Computed values

At the SevenNet-0+D3(BJ) (machine-learned potential) level, In substituting for Zn in ZnZrO3 (R3c) (1 in 8) shows a substitution energy of 0.37 eV.
According to DFT-PBE, $\mathrm{As_{Se}}$ in Cd$_{2}$SeTe (P-4m2, No. 115) (1 in 8) has a substitution energy of 1.78 eV.
At the SCAN level, $\mathrm{In_{Ge}}$ (site 5 of 6) in Ge$_{3}$Si (P3m1, No. 156) (1 in 24) (remark: doubtful: it includes the strain energy of another functional's geometry) shows a substitution energy of 0.73 eV.
According to PET-OMat-S (machine-learned potential), P_Te (next to 3 W) in NbWTe4 (P-6m2, #187) (substituted fraction x = 1/16) (remark: doubtful: it includes the strain energy of another functional's geometry) has a substitution energy of 0.32 eV.